Calculations on copper aluminium ditelluride (R3m) with AM05 yield a V/N of 28 Å3/atom.
Calculations on Ni7Ge4 (Imm2) with DFT (PBEsol) yield a formation energy of -0.3 eV/atom.
With hybrid DFT (HSE06), we obtain for Co2ClI5 (Amm2) (on the lattice of V2ClI5) a calculated band gap Eg of 1.5 eV.
With DFT (LDA), we obtain for GeH3BCl5NSi (P21/m) a formation energy of -0.9 eV/atom.